1. SiO$_{2}$ (space group I$\bar{4}$2d, no. 122), interstitial sodium: r2SCAN volume that one added Na atom takes up 7.8 Å³, change of the cell's net moment with one Na atom added 0.00 μB
2. Bi$_{2}$Mg$_{4}$O$_{9}$ (space group P$\bar{3}$c1, no. 165), interstitial sodium: r2SCAN volume that one added Na atom takes up 13.1 Å³, change of the cell's net moment with one Na atom added 0.00 μB
3. Sr6Cu3N5 (space group P42mc), interstitial Na: r2SCAN volume that one added Na atom takes up 14.0 Å³, change of the cell's net moment with one Na atom added 0.00 μB
4. ordered Mg$_{0.5}$Hg$_{0.5}$Se$_{0.5}$S$_{0.5}$ (space group R3m, no. 160), interstitial sodium: r²SCAN+rVV10 volume that one added Na atom takes up 20.3 Å³, change of the cell's net moment with one Na atom added 0.00 μB
5. In$_{2}$Al$_{4}$O$_{9}$ (space group P$\bar{3}$c1, no. 165), interstitial sodium: r2SCAN (remark: with one Al atom pushed out of its site) volume that one added Na atom takes up 21.0 Å³